Crystal & Symmetry & Case & Theory & Remark & Result \\
\hline
gas-phase dissociative ionization e⁻ + TaCl3(OiPr)2 → TaCl3(OiPr) + OiPr⁺ (rearranged) + 2 e⁻ & - & - & r2SCAN-D4//ωB97X-D3(BJ) & not checked against measurements & thermochemical onset at 0 K 9.95 eV \\
α-quartz silica & - & Ge_Si–Zr_Si, net spin moment: 0 μB for charge 0, 1 μB for charge -1 & HSE06 & the same atoms are lower as another defect; the pair isn't bound at some charges; one vibration describes it poorly; from an extrapolated curve; such values missed their lab check & Huang–Rhys S of the final charge state -1 after a vertical transition at the geometry of charge state 0 120 \\
the reaction HfCp2NCl* + H* → HfCp2N* + HCl* on Hf/N-terminated HfN(100) & - & - & harmonic transition-state theory on optB88-vdW//rev-vdW-DF2 & the same calculation in rev-vdW-DF2 missed its lab check on barriers; a much lower path may exist; only an estimate, as no saddle converged; a reactant or product has no intact minimum & common logarithm of the rate constant of the forward reaction in s⁻¹ per site, at 200 °C and unit coverages -24.6; common logarithm of the rate constant of the forward reaction in s⁻¹ per site, at 300 °C and unit coverages -18.0; common logarithm of the rate constant of the forward reaction in s⁻¹ per site, at 400 °C and unit coverages -13.3 \\
CdTe (space group F-43m) doped with 9.0×10²⁰ cm⁻³ Na occupying 6.25% of the Cd sublattice & - & neutral dopant repeated periodically, cell clamped at the dopant-free r2SCAN+rVV10 lattice, SO coupling ignored & r²SCAN & the same calculation in HSE06 missed its lab check & upward shift of the absorption onset energy 0.495 eV; optical m* for p-type carriers 0.713 m_e; ωp (unscreened) 1.32 eV \\
GaN (gallium nitride) & - & Sn_Ga–Zn_Ga, charge 0, atom: N with 2 Ga at 1.93 Å, 1 Sn at 2.02 Å and 1 Zn at 2.04 Å, 2.0 Å from the defect & r2SCAN ΔSCF & such values missed their lab check & N 1s BE shift vs. pristine crystal -0.07 eV; initial-state N 1s binding-energy shift with respect to the pristine crystal 0.00 eV; core-hole screening component of the nitrogen 1s XPS chemical shift vs. the defect-free crystal -0.07 eV \\
wurtzite AlN & P63mc & O on N's site next to Zr on Al's site, charge -1, spin 1/2, about Cs symmetry, nucleus: Al with 3 N at 1.93 to 1.96 Å, 2.7 Å from the atom with the most spin & PBEsol on HSE06 geometries & the isotropic part lacks core polarization & a_iso(²⁷Al) -45.0 MHz; ²⁷Al dipolar hyperfine coupling b (A∥ = a_iso + 2b) -4.14 MHz \\
amorphous indium gallium oxide with an atomic In:Ga ratio of 1:1 & - & In atom (bonded to 6 O; 3.97 Å from the defect) at an O vacancy with one H 3.7 Å away (charge -1; as H on metal; the missing O was bonded to 1 In and 2 Ga; the metals nearest to the vacant site are In at 1.5 Å, In at 2.0 Å, In at 2.4 Å, In at 3.3 Å and Ga at 3.3 Å) & LAK on r2SCAN geometries & such values missed their lab check, which had only other elements; a learned potential made the glass; it may ionize in a larger cell; metals trap two of the electrons, and in HSE06 such forms are almost never as stable as charge +1 & nuclear quadrupole interaction constant C_Q(¹¹⁵In) 210 MHz \\
MgZn3Se4 & No. 215 & Ta_Mg, ordered phase of the alloy & r2SCAN with HSE06 band edges & - & 0–0 transition energy for electron capture starting from charge state +2 1.54 eV; relaxation energy E_rel (electron capture, initial charge +2) 0.29 eV; average phonon energy for electron capture in charge state +2 23 meV; lower bound on the HR factor for electron capture at charge +2 12.3; classical barrier height Eb for radiationless electron capture at defect charge +2 1.39 eV; PL band width W(300 K) for electron capture by the +2 state 0.30 eV \\
lone Ni adatom on 1.5% biaxially compressed Cu(111) & - & - & r2SCAN+rVV10 & this method missed its lab check on metal adatoms; functionals disagree on its spin & Ead, free-atom reference (negative for exothermic adsorption) -3.125 eV \\
initially bare Si0.5Ge0.5(100), with buckled dimers (p(2×2)), after adsorbing 0.8 O per nm² & - & reaction H2O(g) → O(surface) + H2(g), 1.23 nm² cell & r2SCAN+rVV10 & this method missed its lab check on metals; a rebuilt layer, which a real surface needn't reach; one random arrangement of the alloy & avg. reaction energy, zero to current coverage -1.35 eV \\
Si-H bond scission in Si(SiH3)2(OH)-H by F⁻ and NH4⁺ in aqueous solution (model of silicon) & - & 3 additional explicit water molecules, 1 M preassociated etchant, associative pathway & PBE0-D3(BJ)/SMD//B3LYP-D4 & this method missed its lab check & activation free energy at 25 °C (largest rise from the reactants or any earlier minimum) 64.1 kJ/mol; log10 of the Eyring rate constant per bond (s⁻¹) at 25 °C and 1 M preassociated etchant 1.6 \\
bare, unpassivated amorphous HfO2 & - & C atom (bonded to 2 H, O and C) of intact adsorbed EtOH, θ = 0.84 nm⁻² & PBEsol ΔSCF on r2SCAN+rVV10 geometries & its lab check passed, but had no case like this; one small patch, and a learned potential made the glass; at best metastable, as a reacted form is lower & C 1s binding energy (referenced to the vacuum level of the adsorbate-free surface, calibrated to one measured line) 291.89 eV \\
amorphous In-Zn oxide (In:Zn = 1:2) & - & O atom (of a hydroxyl; neighbours Zn at 1.92 Å (which has 4 O), Zn at 2.02 Å (4 O), In at 2.34 Å (6 O); H at 1.031 Å; 1.03 Å from the defect) at interstitial H (charge +1; as a hydroxyl; nearest metals Zn at 2.3 Å, Zn at 2.4 Å, Zn at 2.5 Å, In at 2.6 Å and Zn at 2.7 Å) & HSE06 on r2SCAN geometries & such values missed their lab check; a learned potential made the glass; includes a lasting rearrangement of the glass & ¹⁷O quadrupole coupling constant (C_Q) -2.26 MHz; quadrupolar asymmetry 0.65 \\
C2H4 surface species on a NiAl(100) slab with aluminum termination & - & - & RPBE//rev-vdW-DF2 & the same calculation in rev-vdW-DF2 missed its lab check on binding energies & free energy of adsorption with harmonic vibrational contributions at 200 °C and 10 Pa -0.06 eV; free energy of adsorption with harmonic vibrational contributions at 300 °C and 10 Pa 0.19 eV; free energy of adsorption with harmonic vibrational contributions at 400 °C and 10 Pa 0.43 eV \\
Co(tmeda)Cl2* + SiCl3* → Co(tmeda)Cl* + SiCl4* over Co/Si-terminated CoSi2(110) & - & tmeda: tetramethylethylenediamine & rev-vdW-DF2 & this method puts whole depositions too far uphill & reaction energy with each species adsorbed separately 0.34 eV \\
single sulfur atom on the (100) face of nickel & - & - & r2SCAN+rVV10 & this method missed its lab check on barriers & lowest hopping diffusion barrier 1.101 eV \\
4H-SiC & P63mc & N on C's site next to Sc on Si's site, 4H polytype, charge 0, on the C site with 4 Si at 1.88 to 1.90 Å and the Si site with 4 C at 1.88 to 1.89 Å, atom: C with 3 Si at 1.83 Å and 1 Sc at 2.10 Å, 2.1 Å from the defect & HSE06 ΔSCF on r2SCAN geometries & such values missed their lab check & C 1s binding energy shift with respect to the corresponding site in the pristine bulk -1.01 eV; C 1s core-level shift with respect to the site-averaged pristine bulk value -1.04 eV \\
hydroxylated α-Al2O3(0001) surface with 15.3 bridging OH groups per nm² & - & band of the O-H stretch of hydrogen-bonded OH bonded to two Al (the higher in wavenumber of 2 such; 2 modes per cell) at the reacting site after the step O-H* + MoOCl4 → O-MoOCl3* + HCl, A_cell = 1.4 nm² & r2SCAN+rVV10 & such values missed their lab check in r2SCAN+rVV10; the product may have lower forms; rough for a hydrogen-bonded group & Morse estimate of the anharmonic vibrational wave number 3512 1/cm \\
cubic yttrium oxide & No. 206 & Si_Y–Zr_Y, charge -2, C1 symmetry, atom: the defect's Si, with 2 O as neighbours & r²SCAN & - & largest principal self-force constant with all other atoms frozen 18.1 eV/Å²; on-site force constant along the intermediate principal axis (all other atoms fixed) 14.1 eV/Å²; smallest eigenvalue of the on-site force-constant matrix with all other atoms held fixed 5.01 eV/Å² \\
slab model of the monoclinic ZrO2 (-111) surface (P21/c, free-standing, 5 cation layers) & - & biaxially strained by -3%, no adsorbates & r2SCAN+rVV10 & not checked against measurements & surface stress τ transverse to the 6.56 Å unit-cell edge (τ > 0 tensile) 5.55 N/m; absolute value of the shear surface stress τxy with x parallel to the 6.56 Å lattice vector 0.94 N/m \\
Al(CH3)2Cl adsorbed on Al-terminated γ-TiAl(110) precovered with 4.4 N(CH3)2 per nm² & - & lateral cell area: 1.37 nm² & RPBE//rev-vdW-DF2 & the same calculation in rev-vdW-DF2 missed its lab check on clean surfaces; it binds differently on the clean surface & ΔE_ads relative to the clean surface (positive = weaker adsorption) 0.64 eV \\
Al2Sc & Fd-3m & free-standing 1.19 nm diameter [110] nanowire, 33 atoms per repeat, as Al22Sc11 & RPBE on rescaled r2SCAN geometries & - & max. site magnetic moment 0.40 μ_B; minimum local magnetic moment (negative if antiparallel to the largest) 0.00 μ_B; summed site magnetic moments Σm_i per 33-atom cell 2.66 μ_B \\
amorphous gallium zinc oxide with an atomic Ga:Zn ratio of 1:2 & - & O atom (bonded to 1 Ga and 2 Zn; 1.92 Å from the defect) at an O vacancy (charge +2; the missing O was bonded to 3 Zn; nearest metals Zn at 1.8 Å, Zn at 1.9 Å, Ga at 3.0 Å, Ga at 3.1 Å and Ga at 3.2 Å) & HSE06 on r2SCAN geometries & such values missed their lab check; a learned potential made the glass; includes a lasting rearrangement of the glass & ¹⁷O quadrupole coupling constant (C_Q) -4.74 MHz \\
amorphous Ga-Zn oxide (Ga:Zn = 5:1) & - & O atom (bonded to 3 Ga; 2.65 Å from the defect) at an O vacancy with one H 2.9 Å away (charge -1; as H on metal; the missing O was bonded to 3 Ga; the metals nearest to the vacant site are Ga at 1.5 Å, Ga at 1.6 Å, Ga at 2.1 Å, Ga at 3.1 Å and Ga at 3.5 Å) & r²SCAN & not checked against measurements; a learned potential made the glass; metals trap two of the electrons; without the cell's charged background, about 0.2 eV higher per unit of positive charge; with the core hole its sign may differ & initial-state oxygen 1s core-electron binding energy minus its mean value in the film without defects 0.36 eV; initial-state ΔBE(O 1s) vs. the same atom without the defect -0.58 eV \\
gas-phase dissociative electron attachment e⁻ + TePhCl → TePh⁻ + Cl & - & - & PBE0-D3(BJ)//ωB97X-D3(BJ) & not checked against measurements & thermochemical onset at 0 K 0.56 eV \\
silicon–chlorine bond cleavage by H3PO4 in aqueous media on a halogen-etched silicon surface modeled as a Si(SiH3)3–Cl cluster & - & explicit solvation by 3 further H2O, 1 mol dm⁻³ etchant, by an associative mechanism & ωB97M-V/SMD//B3LYP-D4 & this method missed its lab check; rough, as its top isn't a saddle & activation free energy at 25 °C (largest rise from the reactants or any earlier minimum) 52.3 kJ/mol; log10 k (Eyring, per bond, k in s⁻¹, 25 °C, 1 M etchant) 3.6; Eyring log(k2/M⁻¹ s⁻¹) per bond at 25 °C and infinite dilution 3.6 \\
reaction Ti(N(CH3)2)2Cl2* + H* → Ti(N(CH3)2)2Cl* + HCl* on Al-terminated Al3Ti(110) precovered with 17.1 H per nm² & - & lateral cell area: 1.4 nm² & harmonic transition-state theory on optB88-vdW//rev-vdW-DF2 & the same calculation in rev-vdW-DF2 missed its lab check on clean surfaces' barriers; the layer rearranges into a higher form than its reference, and a lower one may exist; the search may have missed a lower arrangement of the layer; only an estimate, as no saddle converged; may be too fast, as any rise to the separated fragments isn't counted & common logarithm of the rate constant of the forward reaction in s⁻¹ per site, at 200 °C and unit coverages -11.4; common logarithm of the rate constant of the forward reaction in s⁻¹ per site, at 300 °C and unit coverages -7.0; common logarithm of the rate constant of the forward reaction in s⁻¹ per site, at 400 °C and unit coverages -4.0 \\
Si(111) slab with every first-layer Si singly terminated by F & - & C atom (in C2H6AlCl; bonded to 3 H and Al; one of 2 alike) of reacted AlMe2Cl (turned into C2H6AlClF (with F from the slab, on Si)), θ = 0.87 nm⁻² & HSE06 ΔSCF on r2SCAN+rVV10 geometries & not checked against measurements; an idealized termination; other products may be lower & C 1s core-level shift (CLS) referenced to C coordinated by 3 H and Al in the free AlMe2Cl molecule -0.79 eV \\
α-quartz germanium dioxide & No. 152 & Al_Ge–P_Ge, charge +1, spin 1/2, about C1 symmetry, nucleus: Ge with 4 O at 1.72 to 1.75 Å, 3.48 Å from the atom with the most spin & HSE06 & HSE06, which gave the structure, may spread the hole too far; the isotropic part lacks core polarization & ⁷³Ge Fermi contact hyperfine interaction 1.29 MHz; ⁷³Ge axial hyperfine parameter b (defined by A∥ = a + 2b) -0.06 MHz \\
Mn-doped wurtzite ZnO with Mn on 16.7% of cation sites & - & no applied stress, one quasirandom Zn40Mn8O48 supercell, single-domain homogeneous reversal by way of the h-BN-type structure & HSE06 on r2SCAN+rVV10 geometries & a structure has almost no gap, so the k-mesh may be too coarse; an electronic state is unsure & calculated Eg (at the transition state) 0.91 eV \\
Ga7AlAs8 & No. 216 & Mo_i, ordered phase of the alloy & DD-RSH-CAM & a lower state may be missing; spin-orbit coupling matters here, and is left out; less sure for a partly filled d or f shell; this method missed its lab check & (2+/+) level relative to the valence band maximum 0.42 eV; (2+/+) level's depth below the conduction band minimum 1.29 eV; (+/0) level relative to the valence band maximum 0.91 eV; (+/0) level's depth below the conduction band minimum 0.80 eV \\
amorphous 4:1:1 indium-gallium-zinc oxide & - & Ga atom (bonded to 4 O; 3.10 Å from the defect) at interstitial H (charge -1; as a hydroxyl; nearest metals Zn at 2.4 Å, In at 2.7 Å, In at 3.1 Å, Ga at 3.1 Å and Ga at 3.2 Å) & LAK on r2SCAN geometries & such values missed their lab check; a learned potential made the glass; it may ionize in a larger cell; metals trap two of the electrons, and in HSE06 such forms are almost never as stable as charge +1; includes a lasting rearrangement of the glass & nuclear quadrupole coupling constant C_Q of ⁷¹Ga 19.9 MHz \\